r2SCAN+rVV10 gives (2,4-dimethylpentadienyl)(ethylcyclopentadienyl)ruthenium adsorbed on Si(100)-(2×1), with one H on each dimer atom (coverage 0.85 per nm², intact) a shortest nonbonded Ru···H distance between adsorbate Ru and surface H of 3.00 Å, a largest change in Ru–C bond distance upon adsorption of 0.047 Å and a maximum adsorption-induced C–C bond length change of -0.015 Å. r2SCAN meta-GGA predicts that a Zn atom (bonded to 4 O; 3.58 Å from the defect) at an O vacancy (charge +2; the missing O was bonded to 1 In and 2 Zn; nearest metals Zn at 2.2 Å, In at 2.6 Å, Zn at 2.9 Å, Zn at 3.2 Å and In at 3.2 Å) in amorphous In-Ga-Zn oxide (In:Ga:Zn = 3:1:2) (remark: not checked against measurements; a learned potential made the glass; without the cell's charged background, about 0.2 eV higher per unit of positive charge; with the core hole its sign may differ) has an initial-state Zn 1s core-level binding energy shift relative to the Zn average in the defect-free film of 0.04 eV and a change in the atom's initial-state Zn 1s binding energy on introducing the defect of -0.03 eV. LAK on r2SCAN geometries predicts that interstitial H (charge 0; as H on metal; nearest metals Zn at 1.8 Å, Zn at 1.8 Å, Zn at 2.6 Å, Zn at 2.7 Å and Zn at 3.1 Å) in amorphous Ga-Zn-O with Ga:Zn = 1:5 (remark: not checked against measurements; a learned potential made the glass; the structure isn't a minimum in HSE06; this form is never the stable one in HSE06) has a standard deviation of the complete electron paramagnetic resonance line shape from hyperfine coupling to indium, gallium and hydrogen nuclei of 10.8 mT, a standard deviation σ of the entire In, Ga and H hyperfine pattern in ESR after removing the nucleus with the largest contribution of 0.8 mT and a spin participation ratio (as a fraction of a cell of about 150 atoms) of 0.074. r2SCAN-D4//ωB97X-D3(BJ) predicts that the WSCl + Cl⁻ channel of DEA to gaseous WSCl₂ (remark: not checked against measurements; a ground state's spin is unsure) has an E_th (thermochemical, 0 K) of 1.06 eV. r2SCAN+rVV10 predicts that cubic zinc-blende Al₀.₆₇Sc₀.₃₃N with 12.5% of the cations substituted by Y (stress-free, one quasi-random Al26Sc16Y6N48 cell) has a V/N_cation of 24.93 Å3. PBEsol on r2SCAN+rVV10 geometries gives anatase-type TiO₂ containing 1 oxygen vacancy and 2 Ti-site Dy for every 16 formula units (lowest arrangement found, stress-free, space group P1, the ideal anatase cell's axes a ≤ b) (remark: not checked against measurements; the anatase cell is probably only metastable) an average a-axis dynamical effective charge of oxygen of -3.09 e, a mean Born effective charge Z*_bb of O of -2.89 e and a site-averaged BEC of O along c of -2.70 e. PBEsol (partly with r2SCAN force constants) + T-matrix and Boltzmann transport predicts that an As_O center in periclase (MgO) (charge +1, 2 unpaired electrons, no free-carrier scattering, 1e20 defects/cm³) (remark: the same calculation in r2SCAN missed its lab check on dopants that give free carriers; the defect's scattering is probably a little low; leaves out scattering by the defect's spin or reorientation) has a lattice thermal conductivity reduction at 300 K of 38 % and an added lattice thermal resistivity Δ(1/κ_L) at 300 K of 11 m K/kW. rev-vdW-DF2//r2SCAN+rVV10 gives dicarbonyl(methylcyclopentadienyl)(nitrosyl)molybdenum adsorbed on a full inhibitor layer of bis(dimethylamino)dimethylsilane (bound by SiMe2(NMe2)2 + H* → SiC4H12N* + C2H7N; 1.8 per nm²) on OH-terminated amorphous Al₂O₃ (7.2 OH nm⁻²) (1.11 nm² cell) (remark: not checked against measurements; one patch of a glass that a learned potential made; the slab has a lower form) an adsorption energy for molecular (undissociated) adsorption, negative if favourable of -0.54 eV.